| compound | system | method | normal traction at 0% strain [GPa] | normal traction at 3% strain [GPa] | normal traction at 6% strain [GPa] | normal traction at 9% strain [GPa] | normal traction at 12% strain [GPa] | normal traction at 15% strain [GPa] |
|---|---|---|---|---|---|---|---|---|
| Ag solute occupying a host-atom site in the Σ5 (210)/[001] symmetric tilt GB of fcc Cu | one Ag atom per 0.14 nm² of boundary, pulled along its normal at 0 K with the lateral lattice held, 30-site bicrystal 3.6 Å across at its narrowest with boundaries 12 Å apart, strain counted from the clean bicrystal's length, tension positive | RPBE | -4.2 | 0.4 | 4.2 | 7.1 | 9.4 | 10.9 |